Simulation summary

When Ta_Ga in zincblende GaAs in F-43m (ground-state structure at each charge state q) is calculated with DFT (r2SCAN), the relaxation volume ΔV_rel of the +1 charge state, Fermi energy at the valence band edge is 9.3 Å³, the V_rel (q = +1, EF = CBM) is 27.0 Å³, the (dE_f/dε_∥)_min over orientations, (001) biaxial strain, tension positive, q = +1, EF = E_VBM is -54 meV/%, the upper bound over defect orientations of the formation energy change per unit tensile biaxial strain in the (001) plane, charge +1, Fermi level at VBM is -36 meV/%, the strain derivative of the defect formation energy for uniaxial stress along [110] (tensile strain positive), charge state +1, EF at the VBM, minimum over defect orientations is -26 meV/% and the upper limit over orientations of the formation energy vs. tensile strain slope, uniaxial stress along [110], charge +1, Fermi energy at the valence band edge is -18 meV/%.
We ran DFT-PBEsol on interstitial Mo in 3C-SiC in F-43m (in the lowest form on its migration path) (remark: not checked against measurements) and found that its relaxation volume ΔV_rel of the +1 charge state, Fermi energy at the valence band edge is 17.6 Å³ and its V_rel (q = +1, EF = CBM) is 16.9 Å³.
We ran hybrid DFT (HSE06) on C_i in zincblende InP in F-43m (most stable configuration on the diffusion path) (remark: a rival form or path lies close; the same calculation in r2SCAN missed its lab check) and found that its relaxation volume ΔV_rel of the +2 charge state, Fermi energy at the valence band edge is 23.9 Å³ and its V_rel (q = +2, EF = CBM) is 52.2 Å³.
We ran hybrid DFT (HSE06) on the Y_Zr–Ti_Zr complex in monoclinic ZrO2 (ground-state structure at each charge state q) (remark: not checked against measurements) and found that its relaxation volume ΔV_rel of the -1 charge state, Fermi energy at the valence band edge is 2.1 Å³, its V_rel (q = -1, EF = CBM) is 2.7 Å³, its sensitivity of the defect formation energy to biaxial tensile strain in the (001) plane, charge state -1, electron chemical potential at the VBM is -20 meV/% and its strain sensitivity of the charged-state formation energy at the VBM, q = -1, uniaxial tensile stress along [100], signed per unit tensile strain is -42 meV/%.
We ran DFT (r2SCAN) on As on Si's site next to S on Si's site in diamond cubic Si in Fd-3m (in its lowest form at each charge) and found that its relaxation volume ΔV_rel of the +1 charge state, Fermi energy at the valence band edge is 3.7 Å³, its V_rel (q = +1, EF = CBM) is 0.9 Å³, its sensitivity of the defect formation energy to biaxial tensile strain in the (001) plane, charge state +1, electron chemical potential at the VBM is -28 meV/%, its strain derivative of the defect formation energy for uniaxial stress along [110] (tensile strain positive), charge state +1, EF at the VBM, minimum over defect orientations is -73 meV/% and its upper limit over orientations of the formation energy vs. tensile strain slope, uniaxial stress along [110], charge +1, Fermi energy at the valence band edge is 46 meV/%.
When the In_Ge–C_Ge complex in Ge-I (ground-state structure at each charge state q) is calculated with DD-r2SCAN, the relaxation volume ΔV_rel of the -1 charge state, Fermi energy at the valence band edge is -16.0 Å³, the V_rel (q = -1, EF = CBM) is -23.7 Å³, the sensitivity of the defect formation energy to biaxial tensile strain in the (001) plane, charge state -1, electron chemical potential at the VBM is 96 meV/%, the strain derivative of the defect formation energy for uniaxial stress along [110] (tensile strain positive), charge state -1, EF at the VBM, minimum over defect orientations is 40 meV/% and the upper limit over orientations of the formation energy vs. tensile strain slope, uniaxial stress along [110], charge -1, Fermi energy at the valence band edge is 54 meV/%.
We ran DFT (r2SCAN) on the N_O–Hf_Al complex in theta-Al2O3 (ground-state structure at each charge state q) (remark: not checked against measurements) and found that its relaxation volume ΔV_rel of the -1 charge state, Fermi energy at the valence band edge is 14.4 Å³ and its V_rel (q = -1, EF = CBM) is 7.2 Å³.